(P, N) co-doped anatase TiO2 (1 P_Ti + 1 N_O in 8 f.u.), lowest arrangement found, stress-free, space group P1 by r2SCAN+rVV10 (remark: not checked against measurements) => effective coordination number (ECoN) of P 4, maximum atomic displacement of P relative to its ideal position 0.50 Å, maximum atomic displacement of O relative to its ideal position 0.63 Å, maximum atomic displacement of N relative to its ideal position 0.39 Å
otherwise hydrogen-terminated Si(110) surface, band of the bend of SiH bonded to Ge and two Si (2 modes per cell) at the reacting site before the step SiH4(g) → SiH3* + H* (at two bonded surface atoms (bare Ge and bare Ge)), 1.3 nm² cell by r2SCAN+rVV10 (remark: not checked against measurements; this method's intensities are noisy on Si and Ge, and weak ones by twofold or more) => integrated IR absorption intensity per cell, polarised along the surface normal 1.6 km/mol
CH3CO(ads) → CH3(ads) + CO(ads) on Mo(110) by harmonic transition-state theory on r2SCAN+rVV10//rev-vdW-DF2 (remark: the same calculation in rev-vdW-DF2 missed its lab check on barriers) => log10(kf/s⁻¹) at 200 °C -1.1, log10(kf/s⁻¹) at 300 °C 1.5, log10(kf/s⁻¹) at 400 °C 3.3, 300 °C reverse rate constant per site at unit coverages, log10(k/s⁻¹) -0.6
clean (0001) facet of Ru, reaction [C5H6O2]H* + Hf(OtBu)4 → [C5H6O2]Hf(OtBu)3* + tBuOH (Hf(OtBu)4 = tetrakis(tert-butoxo)hafnium) at a full inhibitor layer of acetylacetone (enol) (bound by Hacac → C5H7O2* + ½ H2; 2.5 per nm²), less one molecule per cell,, 1.57 nm² cell, gas at 10 Pa by transition-state theory on rev-vdW-DF2//r2SCAN+rVV10 (remark: not checked against measurements; an unconfirmed saddle; with estimated vibrations) => Arrhenius activation energy for reaction from the adsorbed state (250 °C) 0.70 eV, log10 of the rate constant from the adsorbed state in s⁻¹ at 250 °C 5.1, base-10 logarithm of the reverse rate coefficient in s⁻¹ at 250 °C 10.6, log10 of the reactive sticking probability at 250 °C -6.7
the reaction TiI3* → TiI2* + I* on Al-terminated Al3Ti(110) by optB88-vdW//rev-vdW-DF2 (remark: this method puts whole depositions too far uphill) => reaction energy E_rxn, non-interacting separate adsorbates 0.13 eV
non-crystalline In–Ga–Zn oxide with [In]:[Ga]:[Zn] = 10:1:1, O atom (bonded to 3 In; 3.20 Å from the defect) at an O vacancy (charge +2; the missing O was bonded to 2 In and 1 Zn; nearest metals In at 2.1 Å, Zn at 2.2 Å, In at 2.6 Å, In at 3.3 Å and In at 3.4 Å) by r²SCAN (remark: not checked against measurements; a learned potential made the glass; without the cell's charged background, about 0.2 eV higher per unit of positive charge; with the core hole its sign may differ) => initial-state chemical shift of the O 1s binding energy from its mean in the defect-free film 0.20 eV, O 1s binding energy shift without final-state effects, relative to the same atom in the absence of the defect 0.19 eV
Si2Ti (space group P6222, #180), stacking fault in the (0001) plane, with a shift of 1/6[2-1-10] by r²SCAN (remark: rough) => excess volume per unit fault area, ΔV/A -0.04 Å
bulk ZnO (P63mc) in which aluminum occupies 2.78% of the zinc positions (impurity density 1.2×10²¹ cm⁻³), periodic array of neutral dopants, at the undoped r2SCAN lattice by r²SCAN (remark: the same calculation in HSE06 missed its lab check) => spin–orbit coupling (SOC) correction to the optical mass for rigid-band filling of the pure host to the same electron density 0.0 %